DFT results

Cu3P4S3Br3 [No. 62], copper vacancy defect (VCu), site 8d at 0.18 0.02 0.47, in equilibrium with the phases into which the crystal would decompose | r2SCAN with HSE06 band edges (remark: further charges may be stable) | formation energy with Fermi level at valence band top (charge 0): 1.18 eV | formation energy with Fermi level at valence band top (charge -1): 1.22 eV
NbGaSr2O6 [No. 87], niobium vacancy defect (VNb) | r2SCAN with HSE06 band edges | unpaired electrons (charge +2): 1 | unpaired electrons (charge +1): 0.00 | unpaired electrons (charge -1): 0.00 | unpaired electrons (charge -5): 0.00